| Formula | System | Method | Remark | NQCC C_Q for ¹⁷O [MHz] | Electric-field-gradient (EFG) asymmetry η |
|---|---|---|---|---|---|
| a-InGaZnO4 (cooling rate 270 K/ps) | O atom (bonded to 3 In and 2 Zn at 2.14 to 2.36 Å), defect-free quenched configuration #7 | r2SCAN meta-GGA | such values missed their lab check; a learned potential made the glass | 1.89 | 0.80 |